capacitor at V = 0 (film: wurtzite Al$_{0.67}$Sc$_{0.33}$N (0001), both electrodes: RuAl (001) with Ru termination), 8 cation planes thick, ordered alloy with zigzag chains of the rarer cation, CsCl-type RuAl strained to fit the film, abrupt single-domain model, at the interface that the polarization points toward by r²SCAN+rVV10 (remark: not checked against measurements; the electrode is strained by up to 5.5%) → density of atomic contacts across the interface between film-side N and electrode-side Ru 10.9 per nm², smallest interatomic separation between film-side N and electrode-side Ru 2.34 Å, average N(film)–Ru(electrode) bond length 2.43 Å, density of atomic contacts across the interface between film-side Al and electrode-side Ru 24.1 per nm², smallest interatomic separation between film-side Al and electrode-side Ru 2.43 Å, average Al(film)–Ru(electrode) bond length 2.67 Å
short-circuited SrRuO$_{3}$(001)/wurtzite Al$_{0.67}$Sc$_{0.33}$N(0001)/SrRuO$_{3}$(001) capacitor with RuO$_{2}$-terminated electrodes, 8 cation planes thick, ordered alloy with zigzag chains of the rarer cation, cubic perovskite SrRuO3 strained to fit the film, single domain, at the interface that the polarization points away from by r²SCAN+rVV10 (remark: not checked against measurements; the electrode is strained by up to 6.2%; an electrode reconstructed; an interface reacted) → density of atomic contacts across the interface between film-side N and electrode-side Ru 9.6 per nm², smallest interatomic separation between film-side N and electrode-side Ru 1.65 Å, average N(film)–Ru(electrode) bond length 1.94 Å, density of atomic contacts across the interface between film-side Al and electrode-side O 4.8 per nm², smallest interatomic separation between film-side Al and electrode-side O 1.78 Å, average Al(film)–O(electrode) bond length 1.83 Å